DFT results

amorphous InGaZnO4 of low density (5.53 g/cm³), In atom (bonded to 5 O; to 6 O without the defect; 2.49 Å from the defect) at an O vacancy (charge 0; the missing O was bonded to 3 In and 1 Zn; nearest metals In at 1.7 Å, Zn at 2.0 Å, In at 2.5 Å, In at 2.9 Å and In at 2.9 Å) / r2SCAN meta-GGA (remark: not checked against measurements; a learned potential made the glass; with the core hole its sign may differ) / initial-state In 1s core-level shift (CLS) from the mean In binding energy in the defect-free film 0.00 eV / ΔEB(In 1s, initial state) with respect to the same site in the defect-free cell 0.37 eV